Computed values

Task: estimate the HSE result for CsNS2O4F2 [P21/c].
Answer: theoretical band-gap energy 7.64 eV

Task: estimate the HSE result for Sr3Y2UN6 (strontium yttrium uranium nitride) [C2/m].
Answer: theoretical band-gap energy 2.36 eV

Q: What does r²SCAN give for Sc3MnIr4 intermetallic [P4/mmm]?
A: The PDOS(EF) of scandium 3d orbitals per eV per atom of Sc is 0.15, the PDOS(EF) of manganese 3d orbitals per eV per atom of Mn is 0.29 and the PDOS(EF) of iridium 5d orbitals per eV per atom of Ir is 0.32.

Q: What does r²SCAN give for YbOsB2 [Pnma]?
A: The volume is 12.0 Å³ per atom.

Q: What does r²SCAN give for La3Al3Ge2 (lanthanum aluminum germanide) [Cmcm]?
A: The volume is 25.5 Å³ per atom.

Q: What does r²SCAN give for ordered Ta0.5Nb0.5Au [Pmma]?
A: The average Bader volume of Ta is 16.9 Å^3, the average Bader volume of Nb is 15.7 Å^3 and the average Bader volume of Au is 19.0 Å^3.

Task: estimate the r²SCAN shifted to the HSE06 gap result for Cd2BO3F [Pnma].
Answer: long-wavelength index of refraction 1.75, optical permittivity ε_opt 3.06, index of refraction at 589 nm 1.77, static electronic birefringence 0.056, Δn at 589 nm 0.062 and Abbe number 45

Task: estimate the r²SCAN result for the 121Sb Mössbauer spectrum of Sr2Pt4BiSb3 [P-4m2].
Answer: site-averaged isomer shift δIS (rel. to InSb) 0.95 mm/s

Task: estimate the r²SCAN+rVV10 result for ReO2Cl3 [Pnnm].
Answer: Re 5d orbital occupancy per atom 4.1, rhenium 5d band centre (filled states only, valence band top at zero) -4.82 eV, O 2p orbital occupancy per atom 4.4, oxygen 2p band centre (filled states only, valence band top at zero) -3.42 eV, Cl 3p orbital occupancy per atom 5.3 and chlorine 3p band centre (filled states only, valence band top at zero) -1.61 eV

Q: What does r²SCAN give for Pa2S3 (protactinium sulfide) [Pnma]?
A: The NN Pa–S separation is 2.77 Å.

Q: What does r²SCAN give for YCu2ZnGa intermetallic [Imm2]?
A: The electric field gradient Vzz at Ga is -1.30 ×10²¹ V/m², the Ga quadrupolar asymmetry parameter ηQ is 0.22, the abs(CQ) for Ga is 5.36 MHz and the highest nuclear quadrupole resonance frequency of gallium is 2.70 MHz.

Task: estimate the r²SCAN result for Sc6AsTe3Se2 [C2/m].
Answer: C44 57.9 GPa, C55 58.1 GPa, C66 42.3 GPa, C15 -19.7 GPa, C25 19.2 GPa and C35 -0.2 GPa